Simulation summary

[DD-r²SCAN] 4H-silicon carbide, vacancy on the Si sublattice, quasi-cubic (k) Si site, total magnetic moment 3 μB for q = -1 and 2 μB for q = -2, metastable configuration for q = -1 (remark: such values missed their lab check): luminescence band width at 0 K for capture of a hole by the defect with charge -2 = 0.39 eV
[r2SCAN] β-silicon nitride, Ag interstitial defect, net spin moment: 1 μB for charge 0, 0 μB for charge -1 (remark: such values missed their lab check): luminescence band width at 0 K for capture of a hole by the defect with charge -1 = 0.59 eV
[r2SCAN] monoclinic hafnium oxide, complex of F on the O site and a H interstitial defect, O site in a shell of 3 Hf, mean radius 2.08 Å, charge states +2 and +1 with net moments of 0 μB and 1 μB respectively (remark: one charge is never the lowest (negative U); the pair isn't bound at some charges; the host also self-traps holes; such values missed their lab check): luminescence band width at 0 K for capture of a hole by the defect with charge +1 = 0.53 eV
[HSE06] wurtzite GaN in P63mc, Mn on Ga's site next to a vacancy of Ga, net spin 2 μB at charge -1 and 3 μB at charge -2 (remark: the spin is unsure; may be a broken-symmetry spin state; such values missed their lab check): emission FWHM at 0 K for electron capture in charge state -1 = 0.42 eV